Simulation summary

ωB97X-D3(BJ) gives gaseous CaBr2⁻ (doublet, anion of: calcium dibromide) a Ca-Br distance (center to ligand) of 2.681 Å and a Br-Ca-Br angle of 121 degrees. r²SCAN+rVV10 gives antipolar orthorhombic (Pbca) Hf0.5Zr0.5O2 with La on 12.5% of the cation sites, Ge on 6.25% of the cation sites and compensating vacancies on 3.12% of the O sites (stress-free, one quasi-random Hf13Zr13La4Ge2O62 cell) an effective coordination number of Ge of 4.6, a mean bond length of Ge of 1.849 Å, an effective coordination number of O of 3.1 and a mean bond length of O of 2.116 Å. scalar-relativistic r²SCAN predicts that the Li–Y pair (neutral atoms, isolated) (lowest electronic state found, spin-unrestricted) has a net number of unpaired spins (0.8 Å apart) of 2, a net number of unpaired spins (0.9 Å apart) of 2, a net number of unpaired spins (1 Å apart) of 2, a net number of unpaired spins (1.1 Å apart) of 2, a net number of unpaired spins (1.2 Å apart) of 2 and a net number of unpaired spins (1.3 Å apart) of 2. RPBE//rev-vdW-DF2 gives Al adatom on Ru(10-11) (remark: the same calculation in rev-vdW-DF2 missed its lab check) a formation energy (against Al(s)) of -1.19 eV. RPBE ΔSCF on r²SCAN+rVV10 geometries predicts that a C atom (in C9H9O3Ru; bonded to O and Ru) of the adsorbed product of the step Ru(dmbd)(CO)3 → C9H9O3Ru* + H* (Ru(dmbd)(CO)3 dissociates at a C-H bond of one of the diene's methyls; dmbd = 2,3-dimethylbutadiene) on uncovered (111) face of platinum (coverage 0.94 per nm²) (remark: not checked against measurements; the program warned about the relaxation's electronic state; the product may have lower forms) has a core-level C 1s binding-energy shift (relative to C bonded to O and Ru in gaseous Ru(dmbd)(CO)3, after adding the adsorbate-free surface's work function) of -0.96 eV. harmonic transition-state theory on rev-vdW-DF2 gives the surface step SiCl<sub>2</sub>OC(CH<sub>3</sub>)(CHC(CH<sub>3</sub>)(O))* → SiClOC(CH<sub>3</sub>)(CHC(CH<sub>3</sub>)(O))* + Cl* on the Ni/Si-terminated NiSi(111) surface (remark: this method missed its lab check on barriers; the surface itself rearranges) a log10 of the forward rate constant in s⁻¹ (200 °C) of 5.9, a log10 of the forward rate constant in s⁻¹ (300 °C) of 7.1, a log10 of the forward rate constant in s⁻¹ (400 °C) of 7.9 and a log10 of the backward rate constant in s⁻¹ (300 °C, per site at unit coverages) of 5.2. CCSD(T)//ωB97X-D3(BJ) gives the reaction SiBr<sub>2</sub>I<sub>2</sub>(g) + e⁻ → SiBrI<sub>2</sub>⁻(g) + Br(g) (remark: not checked against measurements) a thermochemical threshold energy at 0 K of 0.39 eV. DD-RSH-CAM predicts that a B atom occupying a P lattice site (BP) in zinc-blende aluminum phosphide has a distance from the B atom to its nearest neighbour, Al (charge 0) of 2.17 Å, a displacement of the B atom from the lattice site (charge 0) of 0.10 Å, a distance from the B atom to its nearest neighbour, Al (charge -1) of 2.11 Å, a displacement of the B atom from the lattice site (charge -1) of 0.08 Å, a distance from the B atom to its nearest neighbour, Al (charge -2) of 2.07 Å and a displacement of the B atom from the lattice site (charge -2) of 0.02 Å. r²SCAN+rVV10//rev-vdW-DF2 gives the reaction Mo((CH3)3CN)2(N(CH3)2)2(NH)* → Mo((CH3)3CN)2(N(CH3)2)2* + NH* on Mo/N-terminated β-Mo2N(001) (remark: this method puts whole depositions too far uphill) a reaction energy (each species adsorbed separately) of -1.34 eV. HSE06 ΔSCF on r²SCAN geometries predicts that a N-on-Ga antisite (NGa) in wurtzite gallium nitride (space group P6<sub>3</sub>mc) (charge 0, atom: N with 3 Ga at 1.84 Å, 2.7 Å from the defect) (remark: such values missed their lab check) has a core-level N 1s binding-energy shift (relative to the perfect crystal) of -1.82 eV. transition-state theory on HSE06-D3(BJ)//r²SCAN+rVV10 predicts that the reaction OH* + BuSH → SBu* + H2O (BuSH = butanethiol) on methylated a-SiO<sub>2</sub> (SiOCH model) with 2.8 Si-CH<sub>3</sub> and 1.4 OH per nm² (1.45 nm² cell, gas at 10 Pa) (remark: r2SCAN+rVV10 missed its lab check on sticking probabilities; one patch of a glass that a learned potential made; the slab may have a lower form; with estimated vibrations) has a Arrhenius activation energy of the reaction from the adsorbed state (250 °C) of 1.72 eV, a log10 of the rate constant of the reaction from the adsorbed state in s⁻¹ (250 °C) of -5.1, a log10 of the reverse rate constant in s⁻¹ (250 °C) of 3.4 and a log10 of the reaction probability per collision (250 °C) of -14.7. transition-state theory on rev-vdW-DF2 with r²SCAN+rVV10's prefactor gives a single silicon adatom on the (111) surface of TiN with a full monolayer of oxygen where the next nitrogen layer would be (remark: the same calculation in r2SCAN+rVV10 missed its lab check on barriers; an idealized termination) a rate per path of hopping in the easiest direction (25 °C) of 1.1e+09 s⁻¹, a rate per path of hopping in the easiest direction (100 °C) of 6.3e+09 s⁻¹, a rate per path of hopping in the easiest direction (250 °C) of 4.5e+10 s⁻¹ and a rate per path of hopping in the easiest direction (400 °C) of 1.3e+11 s⁻¹.